According to r2SCAN+rVV10, monoclinic Bi1 Mg2 Sn2 (space group P21/m) has a Sn 5s PDOS at E_F (states/eV/Sn atom) of 0.076, a Sn 5p PDOS at E_F (states/eV/Sn atom) of 0.44, a Bi 6s PDOS at E_F (states/eV/Bi atom) of 0.032 and a Bi 6p PDOS at E_F (states/eV/Bi atom) of 0.51.
According to DFT-r2SCAN, rhombohedral Ag1 Ir1 S2 (space group R-3m) has an electric field gradient V_zz at Ag of -23.0 ×10²¹ V/m², an Ag quadrupolar asymmetry parameter η_Q of 0.00, an electric field gradient V_zz at S of 0.46 ×10²¹ V/m², a S quadrupolar asymmetry parameter η_Q of 0.00, a magnitude of the S quadrupole coupling constant of 0.779 MHz and a maximum sulfur nuclear quadrupole resonance (NQR) frequency of 0.390 MHz.
According to r2SCAN+U+rVV10, rhombohedral Bi1 Cl8 Co2 Tl1 (space group R-3) has an average volume per atom of 26.3 Å3/atom.
At the DFT-r2SCAN level, Heusler TmPd2Sn (remark: metallic, and in good metals electrons carry most of the heat) shows an electron thermal conductivity k_e at 300 K (WF law) of 14 W/(m K), a Pugh's ratio B/G of 4.02, a speed of longitudinal sound waves of 3.87 km/s, a transverse elastic wave velocity v_t of 1.67 km/s, a mean acoustic wave velocity of 1.89 km/s, a Debye characteristic temperature of 212 K and a glass limit of κ_lat of 0.57 W/(m K).
At the DFT-r2SCAN level, Ba2PtSn6 (space group P-3m1) shows a hyperbolic spectral bandwidth Δ(ħω) of 0.00 eV and a mean imaginary dielectric constant ε₂ due to interband transitions at wavelengths of 800 to 2500 nm of 37.
At the r2SCAN+U shifted to the HSE06 gap level, rhombohedral Ni1 O6 Po1 Ra2 (space group R-3m) shows a calculated absorption onset relative to the band gap of 0.32 eV, a photon energy hν at the 10 per micron onset of direct absorption of 2.65 eV, a direct contribution to the absorption coefficient at 589 nm of 0.062 per μm and a limiting efficiency of a 0.5-micrometre-thick solar cell based on the direct absorption spectrum of 15.5 %.
According to r2SCAN+rVV10, monoclinic Cl6 H1 Ir1 Rb1 (space group Pm) has a nearest-neighbour H–Cl distance of 1.40 Å, a nearest-neighbour Ir–Cl distance of 2.31 Å and a nearest-neighbour Rb–Cl distance of 3.37 Å.
According to DFT-r2SCAN, orthorhombic Au4 Si2 Y1 (space group Cmmm) has an unscreened Drude plasma energy of 5.62 eV, a lowest principal unscreened plasma frequency of 5.18 eV, an energy of the lowest plasmon mode of 13.42 eV, a localised surface plasmon Q factor (−ε_1/ε_2) for 633 nm light of 0.19, a solar absorptance of an opaque sample of 37 % and a VLT (10 nm film) of 28 %.
At the DFT-r2SCAN level, tetragonal Ca2 Ni1 Pt3 Sn4 (space group P-4m2) shows a DOS at E_F with SOC of 0.45 per eV per atom.
According to r2SCAN+U, tetragonal Ba2 In1 Mo1 O6 (space group I4/mmm) has a mean Mo spin magnetic moment including the spin polarization it induces of 1 μ_B.
According to r2SCAN+rVV10, orthorhombic Ba3 Zn1 (space group Cmcm) has a m(Zn) of -0.22 μ_B.
According to DFT-HSE06, monoclinic Ag3 As1 F6 I2 (space group C2/m) has a calculated smallest direct band-gap energy E_g,dir of 2.82 eV, a calculated band gap with SOC of 2.80 eV and a calculated direct gap E_g,dir with spin-orbit coupling included of 2.80 eV.
At the DFT-r2SCAN level, monoclinic Ag2 F4 Sr1 (space group C2/m) shows an elastic constant C44 of 4.6 GPa, an elastic constant C55 of 10.2 GPa, an elastic constant C66 of 3.8 GPa, an elastic constant C15 of -1.7 GPa, an elastic constant C25 of -10.7 GPa and an elastic constant C35 of -15.9 GPa.
According to DFT-r2SCAN, monoclinic LaSbO4 (lanthanum orthoantimonate) (space group P21/c) has a Sb 5p orbital occupancy per atom of 1.1, an occupied Sb 5p band center relative to the valence band maximum of -4.28 eV, an O 2p orbital occupancy per atom of 4.9 and an occupied O 2p band center relative to the valence band maximum of -1.80 eV.
At the DFT-r2SCAN level, Hg2Zn2O2(SO4)2·H2O (space group Pbcm) shows an electron effective mass for density of states calculations of 0.53 mₑ, an electron effective density of states (Nc) at 300 K of 9.7e+18 cm⁻³, an energy offset of the second conduction band from the first of 0.28 eV, a hole effective mass m_p* of 6.6 mₑ, a density-of-states mass m_d* for holes of 7.5 mₑ and a N_V (300 K) of 5.2e+20 cm⁻³.
At the DFT-r2SCAN level, tetragonal In5 Sc1 Zr4 (space group P4/mmm) shows a Sc 3d orbital occupancy per atom of 1.8, a scandium 3d band centre (filled states only, Fermi level at zero) of -1.37 eV, a Zr 4d orbital occupancy per atom of 3.1, a zirconium 4d band centre (filled states only, Fermi level at zero) of -1.57 eV, an In 5s orbital occupancy per atom of 1.1 and an indium 5s band centre (filled states only, Fermi level at zero) of -6.10 eV.